Calculated properties

The W$_{Hf}$-Sr$_{Hf}$ complex in monoclinic hafnium oxide [P2$_1$/c] (charge -1, spin 1/2, about C1 symmetry, nucleus: O with 3 Hf at 2.08 to 2.37 Å, 1 W at 2.23 Å and 1 O at 2.33 Å, 2.23 Å from the atom with the most spin) was studied in r2SCAN on HSE06 geometries (remark: in a test radical the isotropic part was over 25% off the all-electron value), where its ¹⁷O A$_{iso}$ equals -4.65 MHz and its electron–nuclear dipolar coupling constant T for ¹⁷O (A∥ = A$_{iso}$ + 2T) equals -3.03 MHz.
titanium nitride (243) [Fm$\bar{3}$m] (unreconstructed, vicinal to Ti-terminated (111), lowest-energy step-edge termination (PBEsol, midway chemical potentials), least-coordinated atom Ti with 3 neighbours, 1 excess N atom per period relative to bulk and terraces) was studied in LDA on rescaled PBEsol geometries (remark: not checked against measurements), where its E$_{surf}$ (chemical potentials midway between the pure elements' limits) equals 3.76 J/m².
gaseous In(OMe)3 (name: trimethoxoindium) was studied in binary-encounter-Bethe (BEB) theory on G0W0 levels//ωB97X-D3(BJ) (remark: not checked against measurements), where its electron impact energy at maximum σ$_{ion}$ equals 84 eV.
one Pt adatom on strained Ag(111) (ε$_{xx}$ = ε$_{yy}$ = +3%) was studied in DFT (PBEsol) (remark: not checked against measurements), where its hopping diffusion barrier E$_{hop}$ along the lowest-barrier direction equals 0.070 eV.
gaseous [InH3]2 (name: indium trihydride dimer) was studied in binary-encounter-Bethe (BEB) theory on G0W0 levels//ωB97X-D3(BJ) (remark: not checked against measurements), where its Maxwellian EII rate coefficient at kT_e = 2 eV equals 3e-16 m³/s, its Maxwellian EII rate coefficient at kT_e = 3 eV equals 2.6e-15 m³/s, its Maxwellian EII rate coefficient at kT_e = 5 eV equals 1.7e-14 m³/s and its Maxwellian EII rate coefficient at kT_e = 10 eV equals 8.2e-14 m³/s.
Within transition-state theory with Eckart tunneling on PW6B95-D3(BJ)//ωB97X-D3(BJ), the gas-phase abstraction Ir(acac)(cod) + CH3 → Ir(CH3C(O)CHC(CH2)O)(cod) + CH4 (acac: acetylacetonate, cod: 1,5-cyclooctadiene) (remark: not checked against measurements) is found to have a log10 of the bimolecular rate constant in cm³/(molecule·s) at 100 °C (high-pressure limit) of -16.2, a log10 of the bimolecular rate constant in cm³/(molecule·s) at 200 °C (high-pressure limit) of -15.6, a log10 of the bimolecular rate constant in cm³/(molecule·s) at 300 °C (high-pressure limit) of -15.1 and a log10 of the bimolecular rate constant in cm³/(molecule·s) at 400 °C (high-pressure limit) of -14.8.
Within r2SCAN+rVV10//rev-vdW-DF2, an adlayer of acac on Rh(100) (1.16 nm² cell, acac: acetylacetonate) (remark: not checked against measurements) is found to have an average formation energy per adsorbate at a coverage of 0.9 nm⁻², relative to gas-phase CH$_4$, H$_2$O and H$_2$ of 4.02 eV, an average formation energy per adsorbate at a coverage of 1.7 nm⁻², relative to gas-phase CH$_4$, H$_2$O and H$_2$ of 3.84 eV, an average formation energy per adsorbate at a coverage of 2.6 nm⁻², relative to gas-phase CH$_4$, H$_2$O and H$_2$ of 4.15 eV, an average formation energy per adsorbate at a coverage of 3.4 nm⁻², relative to gas-phase CH$_4$, H$_2$O and H$_2$ of 4.66 eV and an average formation energy per adsorbate at a coverage of 4.3 nm⁻², relative to gas-phase CH$_4$, H$_2$O and H$_2$ of 5.20 eV.
Within HSE06-D3(BJ)//r2SCAN+rVV10 with a ωB97M-V cluster correction, the etch step (*N)2SiF2 + HF(g) + HF(g) → (*N)SiF3 + *NH + HF(g) (HF breaking the Si-N back bond, with a second HF as the proton's relay; once the site has reacted with 1 HF) on amorphous Si$_3$N$_4$ surface terminated with 4.3 NH$_2$ and 4.3 NH per nm² (Si site with initial bond lengths Si-F 1.59, 1.61 Å and Si-N 1.73, 1.75 Å, breaking the 1.73 Å bond, 1.16 nm² cell) (remark: not checked against measurements; a proton is already shared or passed in the adsorbed state; one patch of a glass that a learned potential made; one site of one small amorphous model; the surface is metastable, as it has a lower form) is found to have a total adsorption energy of the two co-adsorbed reactants (negative for exothermic adsorption) of -1.47 eV.
gaseous Mg(OMe)2 (name: dimethoxomagnesium) was studied in binary-encounter-Bethe (BEB) theory on G0W0 levels//ωB97X-D3(BJ) (remark: not checked against measurements), where its Maxwellian EII rate coefficient at kT_e = 2 eV equals 3.7e-16 m³/s, its Maxwellian EII rate coefficient at kT_e = 3 eV equals 2.8e-15 m³/s, its Maxwellian EII rate coefficient at kT_e = 5 eV equals 1.8e-14 m³/s and its Maxwellian EII rate coefficient at kT_e = 10 eV equals 8.9e-14 m³/s.
Within r2SCAN meta-GGA, an O atom (bonded to 3 Ga; to 2 Ga without the defect; 3.09 Å from the defect) at an O vacancy with one H 2.0 Å away (charge -1; as H on metal; the missing O was bonded to 3 Ga; the metals nearest to the vacant site are Ga at 1.2 Å, Ga at 1.5 Å, Ga at 2.9 Å, Ga at 3.3 Å and Ga at 3.5 Å) in amorphous ternary oxide containing gallium and zinc in a mole ratio of 5 to 1 (remark: not checked against measurements; a learned potential made the glass; metals trap two of the electrons; includes a lasting rearrangement of the glass; without the cell's charged background, about 0.2 eV higher per unit of positive charge; with the core hole its sign may differ) is found to have an O 1s XPS binding energy shift (initial-state approximation) referenced to the mean of all O sites in the defect-free film of -0.53 eV and an initial-state chemical shift of the O 1s XPS binding energy from the same atom's defect-free value of -0.12 eV.
The reaction N-AlCl2* + NH3 + NH3 → N-AlCl(NH2)* + NH3·HCl (co-reactant's ligand exchange; following N-H* + AlCl3 → N-AlCl2* + HCl; the grafted Al is bonded to one N and two NH2 of the surface) on NH$_2$/H-terminated AlN(10$\bar{1}$0) (one NH$_2$ per surface Al, one H per surface N) (0.93 nm² supercell) was studied in transition-state theory on r2SCAN+rVV10 (remark: this method missed its lab check on barriers; the products lie above the transition state), where its lg(k/s⁻¹) for passage over the barrier from the adsorbed state at 100 °C equals 1.1, its lg(k/s⁻¹) for passage over the barrier from the adsorbed state at 200 °C equals 3.7, its lg(k/s⁻¹) for passage over the barrier from the adsorbed state at 300 °C equals 5.4 and its lg(k/s⁻¹) for passage over the barrier from the adsorbed state at 400 °C equals 6.5.
Within r2SCAN with a full core hole, an O atom (neighbours Zn at 2.05 Å (which has 4 O), Zn at 2.07 Å (4 O), Zn at 2.07 Å (5 O), In at 2.16 Å (5 O)) in amorphous ternary oxide containing indium and zinc in a mole ratio of 1 to 2 (quenched structure 6, no defects, broadening of 1 eV, energy axis shifted so the ZnO peak matches experiment) (remark: such values missed their lab check; a learned potential made the glass) is found to have an O K-edge absorption onset at a cross section of 0.25 Mb of 531.38 eV, an O K-edge absorption centroid position in the 528–548 eV window of 538.49 eV, a location of the 1st of 4 maxima in the O K-edge absorption cross-section of 533.0 eV, an O K-edge NEXAFS peak energy (2nd peak out of 4) of 534.5 eV, an oxygen K-edge NEXAFS peak position (3rd peak out of 4) of 536.7 eV and an energy of the 4th of 4 peaks in the oxygen K-edge X-ray absorption spectrum of 543.3 eV.
Within rev-vdW-DF2, the reaction TiCpCl3* → TiCpCl2* + Cl* on Si-terminated C54-TiSi2(111) precovered with 17.6 Ti per nm² (surface cell area 1.36 nm²) (remark: this method missed its lab check on clean surfaces' barriers; it binds differently on the clean surface) is found to have a change in apparent activation energy relative to the clean surface, both measured from the gas phase of -4.28 eV.
Within DD-PBE0 on r2SCAN geometries, interstitial Y in a-SiCN:H with 21 at.% H (in charge state +1, E$_F$ = (E$_{VBM}$ + E$_{CBM}$)/2, averaged over the most favourable site per cell) (remark: not checked against measurements; the glass is a bond-switching model; the guest binds to a flaw of the glass in some cells; the glass settled further in some cells) is found to have a solution energy relative to an isolated Y atom of -6.09 eV.
Within harmonic transition-state theory on optB88-vdW//rev-vdW-DF2, the reaction Co(Me-amd)2* → Co(Me-amd)* + Me-amd* on Co/Si-terminated CoSi2(110) (Me-amd: N,N'-dimethylacetamidinate) (remark: the same calculation in rev-vdW-DF2 missed its lab check on barriers; DFT didn't follow the whole path) is found to have a log10 of the forward rate coefficient in s⁻¹ at 200 °C of 6.4, a log10 of the forward rate coefficient in s⁻¹ at 300 °C of 7.4, a log10 of the forward rate coefficient in s⁻¹ at 400 °C of 8.2, a base-10 logarithm of the per-site reverse rate constant in s⁻¹ at 300 °C and unit coverages of -14.9 and a log10 γ at 300 °C, γ = reaction probability per gas-surface collision of 0.0.
Within LAK with a full core hole on r2SCAN geometries, an O atom (neighbours Ga at 1.87 Å (which has 4 O), In at 2.08 Å (5 O), In at 2.19 Å (6 O); 3.76 Å from the defect) at an O vacancy (charge 0; the missing O was bonded to 2 In, 1 Ga and 1 Zn; nearest metals Zn at 1.5 Å, Ga at 1.6 Å, In at 2.7 Å, In at 2.7 Å and Zn at 3.2 Å) in a-InGaZnO (In:Ga:Zn = 2:1:2) (remark: such values missed their lab check; a learned potential made the glass) is found to have an O K-edge XANES onset shift (same atom, with defect minus without) of -0.32 eV and an O K-edge XANES centroid shift (same atom, with defect minus without) of 0.12 eV.